First-principles data

DFT (r2SCAN) run on trigonal palladium indium boride Pd20In4B3 (P-3m1, #164), (0001) face finished: surface energy = 1.29 J/m²
DFT (r2SCAN) run on tetragonal AlPaBr4Cl4 (I-4, #82) finished: density = 3.68 g/cm³, energy above competing phases = 25 meV/atom, cohesive energy = 3.76 eV/atom
DFT (r2SCAN) run on Sc4Ru3In (P4/mmm) finished: calculated band gap = 0.00 eV
r2SCAN+rVV10 run on tetragonal thorium silver antimonide Th5Ag2Sb (I4/mcm, #140) finished: net moment = 0.00 μB per atom
r2SCAN+rVV10 run on Cd5(SH)S4Cl (Pmn21) finished: calculated band gap = 1.85 eV
r2SCAN+rVV10 run on trigonal Tl2SnAs2O6 (P-3m1, #164) finished: density = 7.04 g/cm³, energy above competing phases = 17 meV/atom, cohesive energy = 4.22 eV/atom
hybrid DFT (HSE06) run on triclinic magnesium hafnium beryllium boride Mg3HfBe2B26 (P-1, #2) finished: calculated least direct gap = 1.12 eV, calculated band gap with spin-orbit coupling = 1.05 eV
r2SCAN+rVV10 run on trigonal sodium titanium oxide NaTi5O4 (P-3m1, #164) finished: net moment = 0.00 μB per atom
r2SCAN+rVV10 run on wurtzite-stannite Ag2HgSnS4 finished: density = 5.67 g/cm³, energy above competing phases = 17 meV/atom, cohesive energy = 3.15 eV/atom [measured: Ag2HgSnS4 (orthorhombic): density 5.774 g/cm³ (calculated from lattice parameters, X-ray)]
DFT (r2SCAN) run on tetragonal Ba24ThZr2RuO32 (P4/mmm, #123) finished: volume = 21.2 Å³ per atom
r2SCAN+U run on cubic barium nickel platinum oxide Ba2NiPtO6 (Fm-3m, #225) finished: volume = 13.1 Å³ per atom
DFT (r2SCAN) run on monoclinic strontium iridium oxide Sr3Ir2O7 (P2/c, #13) finished: energy of a vacancy of O in a face = 3.50 eV
r2SCAN+U run on KMnW2O8 (P-1) finished: shear modulus = 38 GPa, Young's modulus = 99 GPa
HSE06+D3 run on orthorhombic Li2CdSiSe4 (Pmn2_1, #31) finished: calculated least direct gap = 3.17 eV, calculated band gap with spin-orbit coupling = 3.07 eV, density = 4.31 g/cm³, energy above competing phases = -22 meV/atom
DFT (r2SCAN) run on Ta8Pt2C7 (P4/mmm) finished: density = 15.44 g/cm³, energy above competing phases = 105 meV/atom, cohesive energy = 8.15 eV/atom, states at Fermi level = 0.40 per eV per atom
DFT (PBEsol) run on cubic intermetallic VW (Fd-3m, #227) finished: density = 13.61 g/cm³, energy above competing phases = 1 meV/atom, states at Fermi level = 0.90 per eV per atom
r2SCAN+rVV10 run on trigonal K2Ti3Sb2Te2 (P-3m1, #164) finished: exfoliation energy = 33.2 meV/Å², exfoliation energy without the dispersion term = 27.4 meV/Å²
r2SCAN+rVV10 run on Na2Mo6Se3S3 (P21/m) finished: density = 5.72 g/cm³, energy above competing phases = 14 meV/atom, cohesive energy = 4.76 eV/atom, states at Fermi level = 0.03 per eV per atom
DFT (r2SCAN) run on orthorhombic lithium disilicate (Li2Si2O5) (Pbcn, #60) finished: net moment = 0.00 μB per atom
hybrid DFT (HSE06) run on garnet-type Ca3Zn3Te2O12 finished: calculated band gap = 4.30 eV
DFT (r2SCAN) run on tetragonal intermetallic CrFeSn4 (I422, #97) finished: density = 8.01 g/cm³, energy above competing phases = 130 meV/atom, cohesive energy = 3.40 eV/atom, states at Fermi level = 0.47 per eV per atom
r2SCAN+U+rVV10 run on MgFe2O4 (R-3m) finished: net moment = 0.00 μB per atom [measured: MgFe2O4 (spinel, Fd-3m): saturation moment per atom 0.157 μB]
r2SCAN+U run on Ni7Sc2O10 (P-1) finished: shear modulus = 96 GPa, Young's modulus = 245 GPa
r2SCAN+rVV10 run on hexagonal intermetallic Ba3La2Bi3 (P6_3/mcm, #193), (10-10) face finished: work function = 3.54 eV